Calculated properties

DFT-r2SCAN run on nickel disilicide (Fm-3m), Au diffusing interstitially finished: q_Bader(Au) at the transition state = -1.17 e, m_Au at the TS = 0.01 Bohr magnetons, relaxation volume ΔV_rel at the transition state = 26.7 Å^3, d_min(Au-Si) at the TS = 2.30 Å, d_min(Au-Ni) at the TS = 2.46 Å
HSE06 on r2SCAN+rVV10 geometries run on layered hexagonal (held flat) AlN with Mg on 25% of the cation sites and Zr on 25% of the cation sites, with the dopants filling adjacent basal planes in turn, stress-free, Al24Mg12Zr12N48 cell (remark: not checked against measurements) finished: VBM position with the wurtzite VBM as zero, anion-aligned = -0.14 eV, CBM offset from the wurtzite phase with alignment at the anions = -0.12 eV
DFT-r2SCAN run on non-crystalline In–Ga–Zn oxide with [In]:[Ga]:[Zn] = 5:1:6, Zn atom (neighbours O at 1.93, 1.97 and 2.04 Å; H at 1.71 Å; nearest metal Zn at 2.93 Å; 1.71 Å from the defect) at an O vacancy holding one H (charge -1; as H on metal; the missing O was bonded to 4 Zn; nearest metals Zn at 1.8 Å, Zn at 1.9 Å, Zn at 2.1 Å, Zn at 2.1 Å and Ga at 3.5 Å) (remark: such values missed their lab check; a learned potential made the glass; it may ionize in a larger cell; metals trap two of the electrons, and in HSE06 such forms are almost never as stable as charge +1) finished: ⁶⁷Zn NQCC (C_Q) = -11.3 MHz, ηQ = 0.72
rev-vdW-DF2 run on a 5-layer stack of WS2 in AbA BcB CaC AbA BaB stacking, sites lettered from the bottom, anions in capitals (remark: not checked against measurements; this method probably binds layers somewhat too strongly) finished: per-interface interlayer cohesive energy = 22.63 meV Å⁻²
r2SCAN+rVV10//rev-vdW-DF2 run on surface reaction H₂O* → OH* + H* over Ir(211) in the presence of 1.6 adsorbed acac groups per nm², 1.82 nm² cell, acac: acetylacetonate (remark: not checked against measurements; the layer rearranges into a lower form than its reference; the layer has a lower arrangement that the search missed; the search may have missed a lower arrangement of the layer) finished: reaction energy E_rxn, non-interacting separate adsorbates = -0.61 eV
DD-PBE0 on HSE06 geometries run on β-gallium(III) oxide (C2/m), Os_Ga, charge +2, spin 3/2, on the Ga site with 6 O at a mean 2.00 Å, about Cs symmetry, nucleus: Ga with 4 O at 1.82 to 1.92 Å, 3.39 Å from the atom with the most spin (remark: the isotropic part lacks core polarization) finished: isotropic hyperfine parameter a(⁶⁹Ga) = 9.26 MHz, axial hyperfine coupling constant b of ⁶⁹Ga (with A∥ = a + 2b) = 1.27 MHz
DFT-HSE06 run on beta-silicon nitride (P6₃/m), Mg_Si–Ti_Si complex, charge -1, spin 1/2, about C1 symmetry, nucleus: Si with 4 N at 1.72 to 1.74 Å, 1.74 Å from the atom with the most spin, the higher in isotropic coupling's size of 2 such (remark: the isotropic part lacks core polarization) finished: smallest-magnitude principal value of the ²⁹Si hyperfine tensor = 28.5 MHz, intermediate-magnitude principal value of the ²⁹Si hyperfine tensor = 28.8 MHz, ²⁹Si HF tensor principal value Aii (largest in magnitude) = 29.4 MHz
DFT-PBEsol run on single Au atom adsorbed on monolayer 1T-PtSe₂ (remark: the same calculation in r2SCAN+rVV10 missed its lab check on barriers) finished: ΔE_hop, easy direction = 0.176 eV
HSE06 + transition-state theory with a kT/h prefactor run on V_N near the interfaces of Si₃N₄ on polar-terminated Al₀.₂₅Ga₀.₇₅N, 5.9 Å into the Al0.25Ga0.75N from interface 2, the N face, (000-1), of Al0.25Ga0.75N against Si3N4, total charge +1, reaction: the N vacancy + H2 → 2 H on its cations (remark: one path at one site in one model; not checked against measurements) finished: decadic logarithm of the ZPVE-corrected rate constant of the reverse reaction in s⁻¹ at 125 °C = -15.0, decadic logarithm of the ZPVE-corrected rate constant of the reverse reaction in s⁻¹ at 400 °C = -3.4
DFT-r2SCAN run on magnesia, Sc_Mg–Sc_Mg complex, in its lowest form at each charge (remark: the supercell may bias an open shell's anisotropy; not checked against measurements) finished: lowest principal value of the force dipole tensor at defect charge q = 0 (positive when it dilates the crystal) = 7.4 eV, second-largest principal component of the elastic dipole tensor for charge state 0 (positive if the defect expands the lattice) = 11.8 eV, maximum eigenvalue of the elastic dipole tensor Pij for q = 0 (positive = expansive) = 15.2 eV
r2SCAN-D4 on a saddle from the learned potential OrbMol-v2 run on protolytic ligand substitution of RhF₆(g) with (CH₃)₂NNH₂(g) that produces Rh(CH₃N(CH₃)NH)F₅(g) and releases HF(g) (remark: not checked against measurements; DFT didn't confirm this saddle) finished: transition-state electronic energy relative to the separated reactants (quartet path) = -161.2 kJ/mol
HISS run on one Cl atom replacing one O atom in amorphous In-Zn oxide (In:Zn atomic ratio 1:1) (remark: a learned potential made the glass; not checked against measurements; a lower hop is often missed; one hop doesn't show how mobile it is) finished: site-to-site standard deviation of the lowest single-hop migration barrier of Cl in charge state +1 = 0.64 eV